Crystal, Symmetry, Case, Theory, Result
LiBeP, No. 160, -, r²SCAN, elastic shear modulus 65 GPa; modulus of elasticity in tension 153 GPa
Ti2Co, Fd-3m, -, r²SCAN, volumetric mass density 5.86 g/cm³; energy relative to competing phases 65 meV/atom; E_coh 4.91 eV per atom; total DOS at the Fermi energy 0.93 per eV per atom
KAuO2, No. 64, -, r²SCAN, bulk modulus B 44 GPa
HfTi2Nb4, No. 166, (02-27) surface plane, r²SCAN, specific surface energy 2.1 J/m²
SiP, No. 165, -, r²SCAN+rVV10, total magnetic moment per atom 0.0 μ_B/atom
ScBeSi, No. 187, -, r²SCAN, ΔHf -0.6 eV per atom
BaLa4O6, Cmcm, -, "r²SCAN, from the optical spectrum", intraband plasma frequency 2.02 eV
ErWB4, No. 55, temperature: 300, Boltzmann equation in the hybrid HSE06, average lattice thermal conductivity at 300 K from the Boltzmann transport equation (HSE06) 40.34 W/(m·K); HSE06 Boltzmann-transport lattice thermal conductivity κl along the poorest-conducting direction at 300 K 34.62 W/(m·K); max-to-min anisotropy ratio of the phonon thermal conductivity at 300 K from HSE06 BTE calculations 1.34; average phonon broadening relative to mode frequency at 300 K from the BTE with the HSE06 hybrid functional 0.32 %; off-diagonal fraction κOD/κL at 300 K from phonon Boltzmann transport at the HSE06 level 0.63 %